When CeGd2TaO7 (Cmcm) is calculated with r²SCAN+U, the calculated bandgap energy is 1.54 eV.